1. NH2/NH-terminated β-Si3N4(0001) (6.0 NH2/nm², 6.0 NH/nm²), etch step (*N)2SiF2 + MeOH(g) → (*N)SiF2(OCH3) + *NH (MeOH breaking the Si-N back bond; once the site has reacted with 1 HF; the site also has a dative bond to *NH2), simulation cell of 1.50 nm²: transition-state theory on HSE06-D3(BJ)//r2SCAN+rVV10 with a ωB97M-V cluster correction (remark: r2SCAN+rVV10 missed its lab check on barriers) log10 of the reaction rate per free site in s⁻¹ from the gas phase at 1 Torr and 25 °C -23.7, log10 of the reaction rate per free site in s⁻¹ from the gas phase at 1 Torr and 250 °C -13.4, log10 of the reaction rate per free site in s⁻¹ from the gas phase at 1 Torr and 600 °C -7.8, log10 of the rate constant in s⁻¹ for reaction from the adsorbed state at 25 °C -21.7, log10 of the rate constant in s⁻¹ for reaction from the adsorbed state at 250 °C -7.9, log10 of the rate constant in s⁻¹ for reaction from the adsorbed state at 600 °C -0.6
2. SiCl4 adsorbed on fluorinated monoclinic HfO2(-111), with 18.3 F per nm², coverage 0.76 per nm², intact: r2SCAN+rVV10 (remark: the surface is metastable, as it has a lower form) shortest non-bonded adsorbate Cl to surface Hf distance 3.80 Å, largest change in Si-Cl bond length on adsorption 0.018 Å
3. B19 WIr (Pmma), lattice parameters b < a < c: PBEsol + Boltzmann transport with electron-phonon scattering (remark: the same calculation in r2SCAN missed its lab check) a-axis phonon-limited resistivity at 295 K 9.94 micro-ohm cm, phonon-limited electrical resistivity along b at 295 K 9.89 micro-ohm cm, c-axis phonon-limited resistivity at 295 K 10.4 micro-ohm cm, resistivity due to phonon scattering at T = 295 K (1/σ_avg, with σ averaged over directions) 10.1 micro-ohm cm, electron mean free path at 295 K, ρλ/ρ_ph 7.47 nm
4. TiN(111), with a full layer of O in the places of the next N, and H on one O in three, carrying the product of O-H* + RuCp2 → O-Ru(C5H5)* + CpH, H2 adsorbed, 0.93 nm² slab cell, gas phase at 10 Pa: transition-state theory on rev-vdW-DF2//r2SCAN+rVV10 (remark: not checked against measurements) log10(equilibrium coverage) of the molecularly adsorbed species at 250 °C, as a fraction of sites and with reactions neglected -7.8
5. NiSi (Pnma), Mo_{i} center: r2SCAN (remark: not checked against measurements; it pushes an atom of Ni off its site) solution energy of Mo relative to bulk Mo 2.12 eV
6. freestanding Hf0.5Zr0.5O2 membrane with (011) faces and 6 cation layers, derived from the polar oIII polymorph (Pca2_1), polar c axis, alternating Hf/Zr planes, (1×2) surface cell, 1 O²⁻ added to the positive face and as many removed from the negative face per 75 Å²: r2SCAN+rVV10 (remark: not checked against measurements) cation Bader charge averaged over cation layer 1 (layer 1 at the positive polar face) 2.59 e, cation Bader charge averaged over cation layer 2 (layer 1 at the positive polar face) 2.65 e, cation Bader charge averaged over cation layer 3 (layer 1 at the positive polar face) 2.67 e, cation Bader charge averaged over cation layer 4 (layer 1 at the positive polar face) 2.66 e, cation Bader charge averaged over cation layer 5 (layer 1 at the positive polar face) 2.66 e, cation Bader charge averaged over cation layer 6 (layer 1 at the positive polar face) 2.59 e
7. amorphous Ta2O5 with 4.7 OH/nm², reaction O-H* + Ru(EtCp)2 → O-Ru(EtCp)* + EtCpH (Ru(EtCp)2 = bis(ethylcyclopentadienyl)ruthenium) at a full inhibitor layer of butanethiol (bound by BuSH + OH* → C4H9S* + H2O; 3.1 per nm²), less one molecule per cell,, A = 1.27 nm² per cell: rev-vdW-DF2//r2SCAN+rVV10 (remark: not checked against measurements; one patch of a glass that a learned potential made; the slab has a lower form) ΔE_rxn (separated reactants → adsorbed products) -0.05 eV, overall reaction energy, separated reactants to separated products 1.09 eV
8. gaseous SiMe(SH), name: methyl(sulfanyl)silicon: ωB97M-V//ωB97X-D3(BJ) (remark: not checked against measurements) ionization energy without geometry relaxation 8.64 eV, ionization energy (adiabatic) 8.23 eV, EA_v 0.21 eV, AEA 0.45 eV, anion VDE 0.55 eV
9. Cu (Fm-3m), surface step with line direction [011] on the (100) plane, unreconstructed, monatomic step, from vicinal (3 -1 1), terrace width 3.8 Å: r2SCAN+rVV10 on rescaled PBEsol geometries (remark: this method missed its lab check) formation energy per step-edge period 200 meV, E_step per unit length 79.3 meV/Å
10. the aqueous oxidation of the Si-Si bond of Si(OH)-Si across the dimer of a nine-atom cage cut from Si(100) and capped with H (a cluster model of silicon) by HO2⁻, 3 further explicit waters, etchant at 1 mol/L, multistep oxidation: r2SCAN-D4/SMD//B3LYP-D4 (remark: this method missed its lab check) Gibbs energy change ΔG for forming the prereaction complex from the separated reactants at 25 °C -26.4 kJ/mol, G(TS1) − G(separated reactants) for Si–O formation at 25 °C 11.5 kJ/mol, ΔG of the adduct intermediate with respect to the separate reactants at 25 °C -12.3 kJ/mol, ΔG(25 °C) for separated reactants → TS2 (Si–Si and O–O cleavage with Si–O formation and H transfer) -18.4 kJ/mol, G_rel of the product complex (25 °C, reference: infinitely separated reactants) -508.6 kJ/mol
11. amorphous In-Ga-Zn oxide (In:Ga:Zn = 2:1:1), Zn atom (neighbours O at 1.91, 1.97, 1.97 and 2.06 Å; H at 1.80 Å; nearest metal Ga at 2.93 Å; 1.8 Å from the defect) at interstitial H (charge 0; as H on metal; nearest metals Zn at 1.8 Å, Zn at 1.9 Å, In at 2.0 Å, Zn at 2.4 Å and Ga at 3.2 Å): r2SCAN (remark: a learned potential made the glass; the isotropic part lacks core polarization; this form is never the stable one in HSE06) isotropic HFCC of ⁶⁷Zn -26.8 MHz, ⁶⁷Zn HFC tensor principal value of least magnitude -12.8 MHz, intermediate-magnitude ⁶⁷Zn A-tensor principal component -28.9 MHz, largest-magnitude ⁶⁷Zn A-tensor principal component -38.6 MHz
12. Er-doped polar orthorhombic Hf0.5Zr0.5O2 (Pca2₁) with Er on 6.25% of cation sites and charge-compensating vacancies on 1.56% of O sites, ε_biax = 0%, (111) film, one Hf15Zr15Er2O63 SQS, monodomain, axes: 1 long, 3 along P (P = 0 in fluorite): PBEsol (remark: not checked against measurements) effective thin-film piezoelectric coefficient d33,f (substrate-clamped, along the surface normal) -1.75 pm/V
13. amorphous InGaZnO4 cooled from the melt at 3 K/ps, O atom (bonded to 3 In; 3.09 Å from the defect) at an O vacancy holding one H (charge +1; as H on metal; the missing O was bonded to 1 In and 2 Ga; nearest metals Ga at 1.5 Å, Ga at 2.0 Å, In at 2.5 Å, In at 3.2 Å and Ga at 3.6 Å): LAK on r2SCAN geometries (remark: such values missed their lab check; a learned potential made the glass; includes a lasting rearrangement of the glass) C_Q(¹⁷O) 3.70 MHz
14. boron-doped wurtzite Ga0.75Sc0.25N (16.7% of cation sites), zero stress, single Ga28Sc12B8N48 SQS, homogeneous polarization switching via the nonpolar h-BN-like phase: PBEsol c-axis spontaneous polarization, half the polarization change on switching 123.6 μC cm⁻²
15. Si (Fd-3m), primary Si recoil, E_PKA = 14.3 eV, one run, T = 0 K, 144 atoms, CN = 4 (Si), initial velocity along [0.83 -0.98 -1], 5° off the PKA→bonded neighbor vector, impact parameter b = 0.2 Å to Si 2.4 Å ahead: r2SCAN (remark: not checked against measurements) max. PE over trajectory frames (perfect lattice taken as zero) 11.28 eV
16. second transition state in the aqueous cleavage of the Zr-O bond of Zr(OH)3-OSi(OH)3 (a cluster model of a silicate of Zr) by H2O2 (keeping its O-O bond), 3 further explicit waters, etchant at 1 mol/L, a path on which the metal first binds the new group; at this point: 3 H transfers: B3LYP-D4/C-PCM length of the Zr–O bond to the leaving group 2.070 Å, magnitude of the imaginary frequency ν‡ 522 cm-1